DFT results

Cu2InGaO4 (Pmma), uniaxial [001] strain of +4.5%, laterally clamped | PBE | average distance from each atom to its closest neighbor 1.940 Å | smallest first-neighbour distance of copper 1.875 Å | longest Cu bond length in the first coordination shell 1.876 Å
PdS2 (Pa-3), on the lattice of PdSe2 | PBE | average distance from each atom to its closest neighbor 2.260 Å | mean bond length between the S site and its 4 nearest neighbours 2.520 Å
GeTiO4 (P21/c), at the lattice parameters of GeSiO4 | PBE | average distance from each atom to its closest neighbor 1.841 Å | mean bond length between the Ti site and its 6 nearest neighbours 1.893 Å
ScAl3N4 (Pm), at the lattice parameters of GaAl3N4 | PBEsol | average distance from each atom to its closest neighbor 1.872 Å | mean bond length between the Sc site and its 4 nearest neighbours 2.016 Å
TiZr2S4Se2, sheet | PBE | average distance from each atom to its closest neighbor 2.529 Å | thickness t measured between outermost atomic centres 3.290 Å | lattice parameter a 3.645 Å | unit cell dimension b 18.88 Å | mean bond length between the Zr site and its 6 nearest neighbours 2.607 Å
ScBiSe2Te, freestanding sheet | PBEsol | average distance from each atom to its closest neighbor 2.820 Å | thickness t measured between outermost atomic centres 6.790 Å | lattice parameter a 4.039 Å | mean bond length between the Bi site and its 6 nearest neighbours 2.949 Å
In5GaSe5S (P3m1), uniaxial [1-100] strain of +3%, laterally clamped | PBE+D3(BJ) | average distance from each atom to its closest neighbor 2.624 Å | smallest first-neighbour distance of selenium 2.552 Å | longest Se bond length in the first coordination shell 2.670 Å
Co2GeSi (Pmma), at the lattice parameters of Pt2GeSi | PBE | average distance from each atom to its closest neighbor 2.514 Å | mean bond length between the Co site and its 6 nearest neighbours 2.589 Å